splitting of the Ge-Ge bond by aqueous F⁻ in the Ge(OH)₂F-GeH₃ cluster representing germanium, microsolvated by 3 extra waters, 1 mol/L etchant, associative route by PBE0-D3(BJ)/SMD//B3LYP-D4 (remark: this method missed its lab check; B3LYP-D4 and ωB97M-V disagree, so the saddle may be misplaced; a lower path may exist; ωB97M-V's barriers for Ge and SiGe are far above those from measured etch rates) → Δ‡G at 25 °C (greatest increase from the reactants or any preceding local minimum) 145.6 kJ mol⁻¹, decadic logarithm of the Eyring–Polanyi rate per bond in s⁻¹ at 25 °C with etchant at 1 mol dm⁻³ -12.7
fluorine-passivated α-Al₂O₃(0001) with 15.3 fluorine atoms per nm², ligand transfer F* + Al(CH3)3 → CH3* + AlF(CH3)2, which hands CH3 to a top Al atom (originally bonded to 3 O and 3 F; already with 1 CH3 in place of as many F), simulation cell with a 1.37 nm² cross-section parallel to the surface by ωB97M-V//r2SCAN+rVV10 (remark: r2SCAN+rVV10 missed its lab check on barriers; a surface atom is also pulled from its site; other bonds change too) → activation energy from the adsorbed state 2.03 eV, energy of the TS referenced to the separated reactants 1.55 eV, ETS − E_products(ads) 1.31 eV
clean InAs(110) surface, C atom (in C2H6Al; bonded to 3 H and Al; C-Al 1.95 Å) of the adsorbed product of the step AlMe3 → AlMe2* + Me*, at a coverage of 0.64/nm² by HSE06 ΔSCF on r2SCAN+rVV10 geometries (remark: not checked against measurements; the product may have lower forms) → C 1s photoelectron binding-energy shift ΔEb, taking C bonded to 3 H and Al in gaseous (CH3)3Al as zero -1.32 eV
monoclinic Ga₂O₃, Li at an interstitial site complexed with a Be atom occupying a Ga lattice site (Liᵢ–Be_Ga), lowest-energy structure taken separately for each charge by HSEsol (remark: not checked against measurements) → charge-state +1 relaxation volume, Fermi level pinned to the valence band edge 1.8 Å³, relaxation volume (charge state +1, electron reservoir at the CBM) 8.9 Å³
Si-doped wurtzite ZnO with Si on 4.17% of cation sites and charge-compensating vacancies on 4.17% of cation sites, zero external stress, single Zn₄₄Si₂O₄₈ SQS cell, concerted ferroelectric switching via layered hexagonal geometry by LDA (remark: not checked against measurements) → polarization reversal barrier 104.1 meV per formula unit, ΔE(reversed − initial), same dopant site occupancy 0.0 meV per formula unit, ferroelectric polarization Ps along c, half of the total reversal 2P_s 88.4 μC/cm²
t-HfO₂ (112) slab in vacuum (P42/nmc, 8 cation layers), orientation given for a 3.6 × 3.6 × 5.2 Å bulk cell, each surface carrying 1 adsorbed HF per 36 Å² by r2SCAN+rVV10 (remark: not checked against measurements; the bare film is only metastable; it may have no barrier to the lower form; sensitive to the arrangement of H; only metastable) → ionization potential change ΔI compared with the bare slab (bulk valence band top to vacuum level, both faces averaged) 2.47 eV
layered hexagonal ZnO alloyed with Mn (16.7% of the cation sublattice), flat layers imposed, cell and ions relaxed to zero stress, single Zn₄₀Mn₈O₄₈ SQS cell by HSE06 on r2SCAN+rVV10 geometries (remark: not checked against measurements; a structure has almost no gap, so the k-mesh may be too coarse; sensitive to the k-mesh or electronic state) → ΔE vs. wurtzite (B4) 112.8 meV per formula unit
amorphous Ta2O5 with 4.7 OH per nm², N atom (in C8H20N2OTa; bonded to C and Ta) of the adsorbed product of the step O-Ta(NtBu)(NEt2)2* + H2O → O-Ta(NtBu)(NEt2)(OH)* + HNEt2 (earlier: Ta(NtBu)(NEt2)3 binds at O-H and loses NEt2 as HNEt2), coverage 0.79 per nm² by HSE06 ΔSCF on r2SCAN+rVV10 geometries (remark: its lab check passed, but had no case like this; one small patch, and a learned potential made the glass; the surface is metastable, as it has a lower form; the product may have lower forms) → N 1s core ionization energy (relative to the vacuum level of the surface with no adsorbate, calibrated using one experimental peak) 401.72 eV